First-principles data

Task: estimate the DFT-r2SCAN result for the point defect Zn_{Ag} in PtAg2Cu3 (space group Pmmm, orthorhombic) (on 1 of 12 sublattice sites).
Answer: length of lattice vector a 2.763 Å, lattice constant b 3.698 Å, unit-cell parameter c 8.244 Å, mean distance between the dopant and its 12 nearest neighbours 2.705 Å and volume change per atom -0.732 %